First-principles data

HSE06 hybrid DFT gives Al on Be's site in CdBeTe2 in I-42d a (+/−) CTL above the VBM of 2.30 eV and a (+/−) CTL below the CBM of 0.43 eV. r2SCAN with HSE06 band edges gives N at the Se position (N_Se) in wurtzite-stannite Cu2MgSiSe4 (2a site at (0, 0.7, 0.34)) (remark: further charges may be stable) a number of unpaired electrons (q = 0) of 1 and a number of unpaired electrons (q = -1) of 0.00. r2SCAN+rVV10 predicts that a configurationally random alloy of Sc2Te2.688S0.312 in Fddd, no. 70 has a mixing energy of 17.3 meV atom⁻¹, an alloy interaction parameter of 0.308 eV per shared site, a ρ_calc of 5.11 g/cc and a deviation from Vegard's law, (V − V_Vegard)/V_Vegard of 0.2 %. r2SCAN meta-GGA predicts that the (001) surface of LaY2TaO7 in Cmcm (ending in 2 O over LaTa, from the bulk band edges) has a valence band maximum below the vacuum level of 5.78 eV. r2SCAN meta-GGA gives the TmPd2Si2 (001) surface in I4/mmm, no. 139 (top layer a half layer of Si, then 2 Pd) an E_vac − EF of 4.74 eV. r2SCAN meta-GGA gives the ordered inverse spinel Zn2TiO4 (110) surface (top layer a half layer of Zn, then O) an E − E_VBM of occupied surface states of 0.31 eV and a directionally averaged tensile surface stress of 0.5 N/m. r2SCAN meta-GGA predicts that the (100) surface of Gd2ZnO4 in C2/m (ending in O over O and Gd) has a directionally averaged tensile surface stress of 1.6 N/m. r2SCAN meta-GGA gives the ordered Cd0.5Zn0.5Se0.5S0.5 (10-10) surface in P3m1, no. 156 (top layer ZnS, then CdSe, from the bulk band edges) an electron affinity of 4.55 eV. r2SCAN meta-GGA predicts that the Mn3FeB4 (001) surface in Pm, no. 6 (top layer Mn, then B, B, Mn and Fe and, on the other side, top layer Mn, then B, B and Fe) has an average surface energy of 2.99 J/m2 and an average tensile surface stress (τ11 + τ22)/2 of -0.1 N/m. r2SCAN with HSE06 band edges predicts that a N-site vacancy (V_N) in Ge2ON2 in Cmc21, no. 36 (in equilibrium with the host's decomposition products) (remark: further charges may be stable) has a midgap formation energy of 2.43 eV. HSE06 hybrid DFT gives the BaSrAuAs (110) surface in F-43m, no. 216 (top layer BaSrAuAs, then BaSrAuAs, from the bulk band edges) a valence band maximum below the vacuum level of 3.18 eV. r2SCAN meta-GGA gives a random alloy of Zn0.857Sn0.143Se in F-43m (remark: The cell didn't keep the structure that is given, since its atoms moved up to 1.5 Å from their sites, so its values are those of a distorted form) an average length of the zinc–selenium bonds in this structure of 2.47 Å and an average length of the tin–selenium bonds in this structure of 2.89 Å. r2SCAN with HSE06 band edges gives a Sb antisite on the As site (Sb_As) in ordered ZnSiSb0.5As1.5 in C2, no. 5 (4c position, (x, y, z) = (0.25, 0.27, 0.74), growth chemical potentials minimizing the defect's E_form) a formation energy (charge 0, Fermi level at VBM) of 0.20 eV. r2SCAN meta-GGA predicts that the (001) surface of Sm(SeO3)Cl in Pnma (ending in OCl over Se) has a Cl surface-atom displacement along the outward normal, referenced to the slab center of 0.30 Å and an O surface-atom displacement along the outward normal, referenced to the slab center of -0.72 Å. r2SCAN meta-GGA gives Sn at infinite dilution in TiTaN2 in P4/mmm, no. 123 (remark: it replaces Ta) a solution energy at the solubility limit of 3.48 eV and a solute misfit volume of 3.9 Å³ per solute atom. r2SCAN meta-GGA predicts that the (110) surface of Au2HfIn in Fm-3m (ending in Au2HfIn over Au2HfIn) has an Au surface-atom displacement along the outward normal, referenced to the slab center of 0.03 Å, a Hf surface-atom displacement along the outward normal, referenced to the slab center of -0.19 Å and an In surface-atom displacement along the outward normal, referenced to the slab center of 0.29 Å. r2SCAN meta-GGA gives the (130) surface of Pt3Ge2 in Cmcm (ending in Pt over Ge) a Pt surface-atom displacement along the outward normal, referenced to the slab center of -0.53 Å. r2SCAN meta-GGA gives a neutral Si vacancy in CrB-type YSi in Cmcm (Si-rich) a defect formation energy (no ionic relaxation) of 2.75 eV. HSE06 hybrid DFT gives the emplectite BiCuS2 (001) surface (top layer S, then Cu, from the bulk band edges) an electron affinity of 4.60 eV. r2SCAN meta-GGA predicts that the YPdSn (0001) surface in P-62m, no. 189 (top layer Pd2Sn3, then Y3Pd) has an E_vac − EF of 4.67 eV. r2SCAN meta-GGA gives the scheelite-type CaMoO4 (001) surface in I41/a, no. 88 (top layer 2 O, then CaMo) an O surface-atom displacement along the outward normal, referenced to the slab center of -0.04 Å. r2SCAN meta-GGA predicts that the β-CaAlF5 (001) surface (top layer F, then F and Al) has a F surface-atom displacement along the outward normal, referenced to the slab center of -0.05 Å. r2SCAN with HSE06 band edges predicts that an Y antisite on the Ru site (Y_Ru) in NaYRuH6 in F-43m, no. 216 (remark: further charges may be stable) has a (+/0) CTL above the VBM of 3.24 eV and a (+/0) CTL below the CBM of 0.71 eV. HSE06 hybrid DFT gives the S-O pair (S_C–O_C) in diamond (C) (remark: O_C–S_C(0) has rearranged away from the named sites) a binding energy Eb (positive if bound) for Fermi energy at mid-gap of 4.79 eV and a binding energy Eb (positive if bound) for neutral pair from neutral constituents of 5.90 eV.